Calculated properties

| Compound | System | Theory | Remark | ⁷¹Ga quadrupolar coupling constant C_Q [MHz] | Asymmetry η_Q of the quadrupole coupling tensor |
|---|---|---|---|---|---|
| a-InGaO (In:Ga = 1:5) | Ga atom (with a share of the trapped electrons; neighbours O at 1.92, 1.93, 1.97 and 2.11 Å; nearest metal Ga at 2.50 Å; 1.78 Å from the defect) at an O vacancy holding one H (charge -1; as H on metal; the missing O was bonded to 3 Ga; nearest metals Ga at 1.8 Å, Ga at 1.8 Å, Ga at 2.0 Å, Ga at 3.3 Å and Ga at 3.6 Å) | LAK on r2SCAN geometries | such values missed their lab check; a learned potential made the glass; metals trap two of the electrons, and in HSE06 such forms are almost never as stable as charge +1 | 23.7 | 0.78 |